{"compound": "Zr₃Ga₂/H-terminated diamond (100) stack", "method": "r2SCAN with HSE06 band edges", "remark": "this method failed its lab check", "n-type Schottky barrier height [eV]": 4.51, "p-type Schottky barrier height [eV]": 0.79}
{"compound": "anti-ThCr2Si2-type La₂BiO₂ (103)/cubic aluminum arsenide (110) stack", "method": "r2SCAN+rVV10", "remark": "this method failed a lab check: work of separation", "work of separation [J/m2]": 0.97}
{"compound": "gold (111)/β-silicon nitride-structured silicon nitride (0001) interface", "method": "r2SCAN+rVV10 with HSE06 band edges", "n-type Schottky barrier height [eV]": 4.24}
{"compound": "amorphous hafnium oxide–crystalline PtV interface, with 7 interfacial O atoms per nm²", "method": "r2SCAN with HSE06 band edges", "remark": "a learned potential made the glass; doubtful", "p-type Schottky barrier height [eV]": 2.841}
{"compound": "crystalline NbZr on amorphous Al2O3", "method": "r²SCAN", "remark": "a learned potential made the glass", "vacuum work function of the electrode cleaved from the insulator [eV]": 3.990, "unrelaxed work of separation [J/m2]": 3.629}
{"compound": "monolayer molybdenum sulfide selenide stacked on monolayer hafnium diselenide", "method": "r2SCAN+rVV10 with HSE06 band edges", "remark": "this method failed a lab check: barrier for holes", "valence-band offset (HfSe₂ minus MoSeS) [eV]": 0.417}
{"compound": "trigonal platinum diselenide (0001)/monoclinic magnesium metavanadate (001) stack", "method": "r2SCAN+rVV10", "smallest cross-interface atomic separation [Å]": 2.97, "interfacial dipole [eV]": -0.33}
{"compound": "nickel monoboride/AlGaAs₂ (001) stack", "method": "r2SCAN with HSE06 band edges", "remark": "this method failed its lab check", "n-type Schottky barrier height [eV]": 0.81, "p-type Schottky barrier height [eV]": 0.93}
{"compound": "CsCl-type LiTl (110) contact on orthorhombic antimony trisulfide (100)", "method": "r2SCAN+rVV10 with HSE06 band edges", "remark": "this method failed a lab check: a barrier's change between two metals on one substrate", "n-type Schottky barrier height [eV]": 0.34, "p-type Schottky barrier height [eV]": 1.44}
{"compound": "cubic aluminum antimonide (110)/cubic copper(I) iodide (110) interface", "method": "HSE", "remark": "not checked against measurements", "valence-band offset (AlSb minus CuI) [eV]": 0.73, "conduction-band offset (AlSb minus CuI) [eV]": -0.26}
{"compound": "rhombohedral lanthanum aluminate (011̄2)/fcc copper (100) stack", "method": "r2SCAN+rVV10", "remark": "an idealized interface; this method failed its lab check", "inverse interfacial capacitance density in the static limit [m²/F]": 2.2, "extra SiO₂-equivalent thickness with electronic and lattice screening [Å]": 0.8}
{"compound": "Hf₂Pd/zinc selenide (001) stack", "method": "r2SCAN with HSE06 band edges", "remark": "this method failed its lab check", "n-type Schottky barrier height [eV]": 1.17, "p-type Schottky barrier height [eV]": 1.12}
{"compound": "rhenium/aluminum nitride (0001) stack", "method": "r2SCAN with HSE06 band edges", "remark": "this method failed its lab check", "n-type Schottky barrier height [eV]": 2.94, "p-type Schottky barrier height [eV]": 2.67}
{"compound": "antimony (0001)/niobium nitride (001) interface", "method": "r2SCAN+rVV10", "work of separation [J/m2]": 0.92, "work of adhesion (capped at twice the metal surface energy) [J/m2]": 0.60, "contact angle [degrees]": 0, "interface distance d_int [Å]": 2.74}
{"compound": "cubic germanium (100)/hexagonal BaAgP (101̄0) stack", "method": "r2SCAN+rVV10", "work of separation [J/m2]": 1.29, "smallest cross-interface atomic separation [Å]": 2.37, "interfacial dipole [eV]": 0.91}
{"compound": "P63/mmc MoSe2(0001) on F-43m InAs(111)A", "method": "r2SCAN+rVV10", "work of separation [J/m2]": 0.36, "smallest cross-interface atomic separation [Å]": 3.27, "interfacial dipole [eV]": -0.02}